Q: What does r2SCAN+D4 give for hexagonal ZnAg3 in P6_3/mmc?
A: The near-Fermi-level density of states (DOS, window half-width ≈ 0.2 eV) is 0.249 states/eV per atom.

Q: What does DFT (PBEsol) give for a tetragonal Hf2RuNi(110) slab in P4/mmm (4.5 Å film)?
A: The near-Fermi-level density of states (DOS, window half-width ≈ 0.2 eV) is 0.650 states/eV per atom.

Q: What does DFT (PBE) give for a tetragonal CoCu2(001) slab in I4/mmm (11.2 Å film)?
A: The near-Fermi-level density of states (DOS, window half-width ≈ 0.2 eV) is 0.902 states/eV per atom, the spin polarisation near the Fermi level is -61.79 % and the maximum local spin moment is 1.679 μ_B.

Task: estimate the DFT (PBEsol) result for the (100) face of umangite (Cu3Se2) (9.4 Å film).
Answer: near-Fermi-level density of states (DOS, window half-width ≈ 0.2 eV) 0.669 states/eV per atom

Q: What does DFT-LDA give for a trigonal Ti4Al2CN(10-10) slab in P-3m1 (13.0 Å film)?
A: The near-Fermi-level density of states (DOS, window half-width ≈ 0.2 eV) is 0.650 states/eV per atom.

Task: estimate the PBEsol+D3 result for a two-dimensional crystal of tetragonal In2AsBi in P4mm (2 layers).
Answer: near-Fermi-level density of states (DOS, window half-width ≈ 0.2 eV) 0.200 states/eV per atom

Task: estimate the vdW-DF-cx result for tetragonal Ti2ZrCN2 in I4mm.
Answer: near-Fermi-level density of states (DOS, window half-width ≈ 0.2 eV) 0.342 states/eV per atom

Task: estimate the rev-vdW-DF2 result for monoclinic ZrMoSe2Te2 in Pm.
Answer: near-Fermi-level density of states (DOS, window half-width ≈ 0.2 eV) 0.547 states/eV per atom

Q: What does DFT-LDA give for a trigonal IrPd3(10-10) slab in P-3m1 (7.0 Å film)?
A: The near-Fermi-level density of states (DOS, window half-width ≈ 0.2 eV) is 1.710 states/eV per atom.

Q: What does r2SCAN+rVV10 give for an orthorhombic NbWSi4(010) slab in Cmmm (4.0 Å film)?
A: The near-Fermi-level density of states (DOS, window half-width ≈ 0.2 eV) is 0.962 states/eV per atom.

Task: estimate the DFT (PBEsol) result for rocksalt InP in Fm-3m.
Answer: near-Fermi-level density of states (DOS, window half-width ≈ 0.2 eV) 0.525 states/eV per atom and average electron speed at the Fermi level 7.479 10⁵ m/s

Task: estimate the DFT-LDA result for a fcc Cu(001) slab (10.7 Å film).
Answer: near-Fermi-level density of states (DOS, window half-width ≈ 0.2 eV) 0.293 states/eV per atom

Task: estimate the DFT (PBE) result for a (11-20) surface slab of PtCu (about 10 Å thick ({110} on the underlying cubic axes), with Ni for the outermost Cu).
Answer: near-Fermi-level density of states (DOS, window half-width ≈ 0.2 eV) 0.903 states/eV per atom, spin polarisation near the Fermi level -43.18 % and maximum local spin moment 0.823 μ_B

Q: What does DFT (PBEsol) give for trigonal SrCd2Sb2 in P-3m1 (remark: doubtful)?
A: The near-Fermi-level density of states (DOS, window half-width ≈ 0.2 eV) is 0.024 states/eV per atom.

Q: What does DFT-LDA give for a monoclinic Ti6C5N(010) slab in C2/m (13.5 Å film)?
A: The near-Fermi-level density of states (DOS, window half-width ≈ 0.2 eV) is 0.317 states/eV per atom.

Task: estimate the DFT-LDA result for NbMoS4 in Cm.
Answer: near-Fermi-level density of states (DOS, window half-width ≈ 0.2 eV) 0.494 states/eV per atom